We ran r2SCAN on orthorhombic Rh2Ge (#62) (temperature: 300) and found that its four-phonon scattering fraction for heat-carrying modes at 300 K from the Boltzmann transport equation with r2SCAN is 5.1 % and its phonon MFP at 50% of cumulative κ_L at 300 K from the Boltzmann transport equation with r2SCAN is 20.7 nm.
When orthorhombic La2Al2Ge (#63) (temperature: 300) is calculated with r2SCAN+rVV10, the four-phonon scattering fraction for heat-carrying modes at 300 K from the Boltzmann transport equation with r2SCAN is 6.0 % and the phonon MFP at 50% of cumulative κ_L at 300 K from the Boltzmann transport equation with r2SCAN is 38.7 nm.